PBEsol run on fluorite-type LuH2 in Fm-3m, +1.5% biaxial strain in the (001) plane finished: density = 9.488 g/cm³, mean distance to the nearest neighbour = 2.159 Å, shortest distance from H to its first shell of neighbours = 2.159 Å, longest distance from H to its first shell of neighbours = 2.159 Å, strain normal to the (001) plane = -1.323 %; vs experiment: unstrained LuH2 (fluorite, Fm-3m): density = 9.22 g/cm³
PBE run on Ti2CN in P4/mmm, 1 + 1 superlattice finished: calculated band gap = 0.00 eV
HSE06@PBE run on c-BN finished: calculated band gap = 5.87 eV; vs experiment: band gap = 6.1 eV (zinc blende, indirect)
PET-OMAD-S+D3(BJ) (machine-learned potential) run on GaAlN2 in R3m finished: volume = 10.7 Å³/atom
PBEsol run on γ-Mg2GeO4, +1.5% biaxial strain in the (001) plane (remark: doubtful) finished: hole mass (harmonic mean over directions) = 0.889 m_e
r²SCAN run on TiOs in Pm-3m, on the lattice of HfOs finished: phonon-limited resistivity at 300 K = 9.3 μΩ cm
r²SCAN run on C15 ZrZn2, -1% uniaxial strain along [001] finished: density of states within about 0.2 eV of the Fermi level = 1.202 states/eV per atom, energy relative to the unstrained cell = 0.779 meV/atom, uniaxial stress, positive in tension = -1.510 GPa
PET-MAD-S 1.6 (machine-learned potential) run on ordered Sc0.5Al0.5N in P3m1 finished: volume = 12.4 Å³/atom